Computed values

Au2 P2 Se6 (space group No. 12) / r2SCAN+rVV10 / elastic stiffness C11 44.7 GPa / elastic stiffness C12 17.1 GPa / elastic stiffness C13 6.2 GPa / elastic stiffness C22 111 GPa / elastic stiffness C23 17.3 GPa / elastic stiffness C33 29.9 GPa
ordered Mg2PtGa0.5Al0.5 (space group No. 187) / r2SCAN / elastic stiffness C11 196 GPa / elastic stiffness C12 88.7 GPa / elastic stiffness C13 49.8 GPa / elastic stiffness C33 134 GPa / elastic stiffness C44 54.8 GPa
cesium niobium sulfide Cs3Nb2S11 (space group No. 14) / r2SCAN+rVV10 / elastic stiffness C44 5.6 GPa / elastic stiffness C55 7.9 GPa / elastic stiffness C66 4.2 GPa / elastic stiffness C15 0.6 GPa / elastic stiffness C25 -1.6 GPa / elastic stiffness C35 -3.5 GPa
yttrium gallium selenide Y6GaSe5 (space group No. 12) / r2SCAN / elastic stiffness C44 63.2 GPa / elastic stiffness C55 63.5 GPa / elastic stiffness C66 47.5 GPa / elastic stiffness C15 -21.2 GPa / elastic stiffness C25 21.1 GPa / elastic stiffness C35 0.5 GPa
intermetallic DyNiIn (space group No. 189) / r2SCAN / elastic stiffness C11 127 GPa / elastic stiffness C12 76.4 GPa / elastic stiffness C13 86.6 GPa / elastic stiffness C33 102 GPa / elastic stiffness C44 54.9 GPa
nickel silicide Ni3Si4 (space group No. 12) / r2SCAN / elastic stiffness C46 10.8 GPa
vanadium sulfide V2S3 (space group No. 14) / r2SCAN / elastic stiffness C44 50.3 GPa / elastic stiffness C55 53.6 GPa / elastic stiffness C66 50.0 GPa / elastic stiffness C15 -1.7 GPa / elastic stiffness C25 -2.0 GPa / elastic stiffness C35 1.0 GPa
intermetallic Ag5Sn (space group No. 5) / r2SCAN / elastic stiffness C46 -1.1 GPa
tantalum niobium silicide Ta2NbSi6 (space group No. 21) / r2SCAN / elastic stiffness C11 382 GPa / elastic stiffness C12 72.4 GPa / elastic stiffness C13 87.3 GPa / elastic stiffness C22 381 GPa / elastic stiffness C23 90.0 GPa / elastic stiffness C33 483 GPa
intermetallic Sr2Ni3 (space group No. 64) / r2SCAN / elastic stiffness C44 26.5 GPa / elastic stiffness C55 40.5 GPa / elastic stiffness C66 21.6 GPa
scandium palladium antimonide ScPd6Sb2 (space group No. 12) / r2SCAN / elastic stiffness C44 44.1 GPa / elastic stiffness C55 23.8 GPa / elastic stiffness C66 37.7 GPa / elastic stiffness C15 7.9 GPa / elastic stiffness C25 3.5 GPa / elastic stiffness C35 -16.0 GPa
intermetallic VCrIr2 (space group No. 123) / r2SCAN / elastic stiffness C11 390 GPa / elastic stiffness C12 189 GPa / elastic stiffness C13 204 GPa / elastic stiffness C33 425 GPa / elastic stiffness C44 185 GPa / elastic stiffness C66 182 GPa
defect chalcopyrite CdIn2Se4 (space group I-4) / r2SCAN+rVV10 / elastic stiffness C11 44.5 GPa / elastic stiffness C12 26.0 GPa / elastic stiffness C13 28.4 GPa / elastic stiffness C33 47.2 GPa / elastic stiffness C44 24.6 GPa / elastic stiffness C66 23.6 GPa
In1 K1 P2 S7 (space group No. 5) / r2SCAN / elastic stiffness C46 0.3 GPa
intermetallic MgAg2Au8 (space group No. 12) / r2SCAN / elastic stiffness C46 0.8 GPa
strontium palladium hydride Sr2PdH4 (space group No. 62) / r2SCAN / elastic stiffness C44 30.5 GPa / elastic stiffness C55 25.1 GPa / elastic stiffness C66 32.0 GPa
intermetallic SrAg4Al4 (space group No. 87) / r2SCAN / elastic stiffness C11 98.3 GPa / elastic stiffness C12 83.7 GPa / elastic stiffness C13 28.7 GPa / elastic stiffness C33 170 GPa / elastic stiffness C44 29.7 GPa / elastic stiffness C66 61.9 GPa
intermetallic CaPtPb (space group No. 62) / r2SCAN / elastic stiffness C11 76.2 GPa / elastic stiffness C12 53.8 GPa / elastic stiffness C13 60.1 GPa / elastic stiffness C22 123 GPa / elastic stiffness C23 78.5 GPa / elastic stiffness C33 117 GPa
lanthanum rhodium zinc silicide LaRh2ZnSi (space group No. 129) / r2SCAN / elastic stiffness C11 205 GPa / elastic stiffness C12 98.0 GPa / elastic stiffness C13 108 GPa / elastic stiffness C33 183 GPa / elastic stiffness C44 52.1 GPa / elastic stiffness C66 67.4 GPa
barium calcium indium arsenide Ba2CaIn2As4 (space group No. 12) / r2SCAN+rVV10 / elastic stiffness C11 70.0 GPa / elastic stiffness C12 23.7 GPa / elastic stiffness C13 22.8 GPa / elastic stiffness C22 97.9 GPa / elastic stiffness C23 27.9 GPa / elastic stiffness C33 83.9 GPa
intermetallic BaPt5 (space group No. 191) / r2SCAN / elastic stiffness C11 224 GPa / elastic stiffness C12 109 GPa / elastic stiffness C13 129 GPa / elastic stiffness C33 332 GPa / elastic stiffness C44 71.5 GPa
titanium rhodium carbide Ti3RhC (space group No. 63) / r2SCAN / elastic stiffness C44 36.1 GPa / elastic stiffness C55 72.2 GPa / elastic stiffness C66 39.9 GPa
NaCaB5O6(OH)6·5H2O (space group No. 2) / r2SCAN+rVV10 / elastic stiffness C11 89.2 GPa / elastic stiffness C12 22.4 GPa / elastic stiffness C13 24.5 GPa / elastic stiffness C22 94.7 GPa / elastic stiffness C23 28.5 GPa / elastic stiffness C33 70.8 GPa
niobium oxide Nb2O5 (space group No. 11) / r2SCAN+rVV10 / elastic stiffness C46 -9.9 GPa
TiZnBi (space group I4/mmm) / r2SCAN / elastic stiffness C11 114 GPa / elastic stiffness C12 53.0 GPa / elastic stiffness C13 46.0 GPa / elastic stiffness C33 123 GPa / elastic stiffness C44 45.5 GPa / elastic stiffness C66 53.8 GPa
rhombohedral HoOF / r2SCAN / elastic stiffness C11 261 GPa / elastic stiffness C12 113 GPa / elastic stiffness C13 109 GPa / elastic stiffness C33 231 GPa / elastic stiffness C44 89.0 GPa / elastic stiffness C14 27.7 GPa
lanthanum chromium oxide La2Cr3O12 (space group No. 70) / r2SCAN / elastic stiffness C44 37.4 GPa / elastic stiffness C55 14.7 GPa / elastic stiffness C66 22.0 GPa
intermetallic MgNiCu2 (space group No. 123) / r2SCAN / elastic stiffness C11 174 GPa / elastic stiffness C12 102 GPa / elastic stiffness C13 105 GPa / elastic stiffness C33 178 GPa / elastic stiffness C44 96.8 GPa / elastic stiffness C66 86.9 GPa
rubidium lead bromide Rb2PbBr4 (space group No. 55) / r2SCAN+rVV10 / elastic stiffness C11 29.2 GPa / elastic stiffness C12 12.0 GPa / elastic stiffness C13 15.3 GPa / elastic stiffness C22 20.1 GPa / elastic stiffness C23 12.9 GPa / elastic stiffness C33 26.5 GPa
intermetallic ZrCoRhIn (space group No. 216) / r2SCAN / elastic stiffness C11 232 GPa / elastic stiffness C12 124 GPa / elastic stiffness C44 88.8 GPa
intermetallic Zr2AgIn (space group No. 123) / r2SCAN / elastic stiffness C11 133 GPa / elastic stiffness C12 84.5 GPa / elastic stiffness C13 94.9 GPa / elastic stiffness C33 140 GPa / elastic stiffness C44 69.0 GPa / elastic stiffness C66 38.8 GPa
calcium zirconium oxide CaZrO3 (space group No. 148) / r2SCAN / elastic stiffness C11 266 GPa / elastic stiffness C12 131 GPa / elastic stiffness C13 78.5 GPa / elastic stiffness C33 178 GPa / elastic stiffness C44 58.4 GPa / elastic stiffness C14 9.1 GPa